H⁺ bound to O at the 180° (100) domain wall in orthorhombic Pca2_1 Hf0.5Zr0.5O2, same sign of tetragonal distortion in both domains, no polar-layer offset, cations layered along [001], defect of charge +1 at fractional coordinates (0.25, 0.25, 0.25) of the paraelectric parent, 4-coordinated oxygen site, wall area 51 Å² per defect, oxygen stays within its cation tetrahedron as the wall moves / LDA on r2SCAN+rVV10 geometries (remark: not checked against measurements; depends on the cell's width) / barrier for the same area of wall without the defect: 0.293 eV